compound	case	theory	remark	¹⁷O C_Q [MHz]	EFG asymmetry parameter η
InGaZnO4 in the amorphous state	O atom (neighbours Ga at 1.83 Å (which has 4 O), In at 2.12 Å (5 O), In at 2.15 Å (5 O); 4.0 Å from the defect) at an O vacancy holding one H (charge +1; as H on metal; the missing O was bonded to 3 In; nearest metals In at 2.0 Å, In at 2.1 Å, In at 2.3 Å, Zn at 3.1 Å and In at 3.1 Å)	r2SCAN meta-GGA	such values missed their lab check; a learned potential made the glass	5.27	0.59